| Compound | Symmetry | System | Functional | Remark | E_vac − E_VBM [eV] |
|---|---|---|---|---|---|
| Ba₂CaUO₆ | #14 | (001) surface, terminated by O over 2 Ba, from the bulk band edges | HSE06 | - | 4.91 |
| CuScS₂ | #156 | (101̄2) surface, terminated by S over Cu, from the bulk band edges | r2SCAN | - | 4.99 |
| CuP10 | P-1 | (-111) surface, ending in P over 2 Cu, from the bulk band edges | HSE06 | - | 5.29 |
| W3MoS8 | P-6m2 | (0001) surface, ending in S over W, S, S, W, S, S and W, from the bulk band edges | HSE06 | - | 5.50 |
| BaBi₂B₄O₁₀ | #14 | (001) surface, terminated by O over BO₃, BiO, BaBi, O, B, 2 B, O, O, 2 O, 2 O, O, O, 2 B, B, O and BaBi₂O, from the bulk band edges | r2SCAN | - | 5.82 |
| ZrNF | #14 | (011) surface, terminated by F over ZrN₂, from the bulk band edges | r2SCAN | - | 5.18 |
| Ba₄Ga₄SnSe₁₂ | #114 | (001) surface, terminated by 2 Se over 2 Se, from the bulk band edges | HSE06 | - | 6.26 |
| AlPSe₃S | #1 | (11̄1) surface, terminated by a half-occupied layer of Se over S, from the bulk band edges | HSE06 | - | 7.31 |
| KAlH₄P₄O₁₄ | #2 | (010) surface, terminated by a half-occupied layer of KH₂ over O, from the bulk band edges | r2SCAN+rVV10 | - | 6.59 |
| BaSn2O3 | C2/c | (111) surface, ending in Sn over Ba, from the bulk band edges | HSE06 | - | 4.09 |
| CuCrSe₂ | #160 | (101̄4) surface, terminated by a half-occupied layer of Cu over CrSe, from the bulk band edges | r2SCAN | - | 5.17 |
| K3NbS4 | Pnma | (001) surface, ending in KS over 2 S, Nb and 2 K, from the bulk band edges | HSE06 | - | 6.46 |
| Ca₃As₂ | #164 | (101̄0) surface, terminated by a half-occupied layer of Ca over CaAs, from the bulk band edges | HSE06 | - | 3.37 |
| NiV2O6 | P-1 | (010) surface, ending in 3 O over V, from the bulk band edges | r2SCAN+U | - | 7.90 |
| Bi6MgNb3O18 | P1 | (100) surface, ending in O over Bi, from the bulk band edges | HSE06 | - | 6.17 |
| Hg₂ZnS₃ | #36 | (100) surface, terminated by HgS over ZnS, from the bulk band edges | HSE06 | - | 6.26 |
| VOF3 | P21/c | (010) surface, ending in O over F and F, from the bulk band edges | r2SCAN+rVV10 | - | 10.18 |
| Sr₃Fe₂O₈ | #12 | (110) surface, terminated by a half-occupied layer of Sr over Sr and O, from the bulk band edges | HSE06 | - | 4.72 |
| chalcopyrite MgSiP₂ | #122 | (001) surface, terminated by a half-occupied layer of P over MgSi, from the bulk band edges | HSE06 | - | 6.15 |
| AgZn₂GaO₄ | #121 | (110) surface, terminated by AgGaO₂ over O, from the bulk band edges | HSE06 | - | 6.42 |
| Ru₂HfSi | #225 | (111) surface, terminated by a half-occupied layer of Ru over Si, from the bulk band edges | HSE06 | - | 4.43 |
| BaAu2(SO4)4 | C2/m | (10-1) surface, ending in 2 O over 2 O and S2O2, from the bulk band edges | HSE06 | - | 9.32 |
| β-Ni₂As₂O₇ | - | (110) surface, terminated by 2 O over Ni, from the bulk band edges | r2SCAN+U | - | 8.12 |
| Ba₂RuO₂Se₂ | #12 | (001) surface, terminated by BaSe over O, from the bulk band edges | HSE06 | - | 3.94 |
| Ba2ZnO3 | C2/c | (001) surface, ending in O over Ba, from the bulk band edges | HSE06 | - | 5.09 |
| orthorhombic NdBO₃ | - | (100) surface, terminated by BO₃ over Nd, from the bulk band edges | HSE06 | 4f levels left out | 7.14 |
| FeSnF₄ | #2 | (100) surface, terminated by SnF over F, from the bulk band edges | r2SCAN+U | - | 4.93 |
| half-Heusler DyPtSb | - | (311) surface, terminated by Pt over Sb, from the bulk band edges | r2SCAN | 4f levels left out | 4.49 |
| SrCuO₂(O₂) | #2 | (001) surface, terminated by O over O and SrO, from the bulk band edges | HSE06 | - | 6.26 |
| Ca₂Pt₃O₈ | #166 | (0001) surface, terminated by Ca over 3 O, from the bulk band edges | HSE06 | - | 4.08 |
| MgIn₂SnAs₄ | #121 | (001) surface, terminated by a half-occupied layer of In over 2 As, from the bulk band edges | HSE06 | - | 5.08 |
| Ba3MnSb2O9 | C2/c | (110) surface, ending in half a plane of Ba2Mn2 over O, from the bulk band edges | r2SCAN+U | - | 3.30 |